- orthorhombic Ge₂NbTi in Cmmm: PBEsol average DOS within approximately ±0.2 eV of the Fermi level 0.566 states/eV per atom
- trigonal Al₃Cu₂ in P3̄m1: LDA average DOS within approximately ±0.2 eV of the Fermi level 0.291 states/eV per atom
- rhombohedral Al₄CuRu in R3̄m, (112̄0) surface, 8.2 Å thick film: revPBE average DOS within approximately ±0.2 eV of the Fermi level 0.474 states/eV per atom
- tetragonal Al₂Pt in I4/mcm, (100) surface, 6.1 Å thick film: PBE (remark: doubtful) average DOS within approximately ±0.2 eV of the Fermi level 0.486 states/eV per atom
- orthorhombic CNNbTa in Imm2, (100) surface, 7.5 Å thick film: PBEsol average DOS within approximately ±0.2 eV of the Fermi level 0.676 states/eV per atom
- orthorhombic HfN₄Nb₃ in Imm2, (100) surface, 7.5 Å thick film: r2SCAN average DOS within approximately ±0.2 eV of the Fermi level 0.518 states/eV per atom
- TaGe2 in Fddd, (001) surface, 6.7 Å film: PBE average DOS within approximately ±0.2 eV of the Fermi level 0.948 states/eV per atom
- tetragonal AuIrMn₂ in P4/mmm, (110) surface, 7.9 Å thick film: PBE (remark: not the ground state) average DOS within approximately ±0.2 eV of the Fermi level 0.988 states/eV per atom, spin polarisation in the vicinity of the Fermi level 13.33 %, maximum spin magnetic moment on a single atom 4.189 μB
- NbWO4 in Cmmm, (100) surface, 14.1 Å film: PBE average DOS within approximately ±0.2 eV of the Fermi level 0.536 states/eV per atom
- tetragonal Co₂Rh₂Ru in I4/mmm, (110) surface, 7.5 Å thick film: PBEsol average DOS within approximately ±0.2 eV of the Fermi level 1.397 states/eV per atom, spin polarisation in the vicinity of the Fermi level -23.72 %, maximum spin magnetic moment on a single atom 1.883 μB
- monoclinic PtSe₃TeTi in Cm: r2SCAN average DOS within approximately ±0.2 eV of the Fermi level 0.220 states/eV per atom
- TaNiAl2 in I-4m2, (100) surface, 5.7 Å film: LDA average DOS within approximately ±0.2 eV of the Fermi level 0.742 states/eV per atom
- AuCuSn, (001) surface slab, thickness ≈ 13 Å: PW91 average DOS within approximately ±0.2 eV of the Fermi level 0.459 states/eV per atom
- tetragonal CNSc₂ in P4/mmm, (110) surface, 9.2 Å thick film: r2SCAN average DOS within approximately ±0.2 eV of the Fermi level 0.483 states/eV per atom
- monoclinic MoW₄ in C2/m, (100) surface, 6.4 Å thick film: LDA average DOS within approximately ±0.2 eV of the Fermi level 1.003 states/eV per atom
- trigonal EuP₂Zn₂ in P3̄m1, (112̄0) surface, 8.0 Å thick film: PBEsol (remark: doubtful) average DOS within approximately ±0.2 eV of the Fermi level 0.203 states/eV per atom, spin polarisation in the vicinity of the Fermi level 93.43 %